First-principles data

formula, system, theory, remark, ¹¹⁵In nuclear quadrupole coupling constant (C_Q) [MHz]
low-density a-InGaZnO4 (ρ = 5.53 g/cm³), "In atom (bonded to 6 O; 3.38 Å from the defect) at an O vacancy holding two H (charge 0; as two H on metals; the missing O was bonded to 1 In and 2 Ga; nearest metals Ga at 1.6 Å, In at 2.2 Å, Ga at 2.5 Å, Zn at 2.9 Å and Ga at 3.6 Å)", LAK on r²SCAN geometries, "such values missed their lab check, which had only other elements; a learned potential made the glass", -146